At the DFT (r2SCAN) level, La at the bcc Mo Σ5 (210)[001] symmetric tilt GB (solute coverage of one atom per 0.89 nm²) (remark: only its sign was checked against measurements) shows a ΔW_sep per solute atom (Rice-Wang), solute at the most stable site of either fracture surface, negative for embrittlement of -3.42 eV and a change in the Griffith work of interfacial separation due to the solute (most stable site on either fracture surface) of -0.62 J/m^2.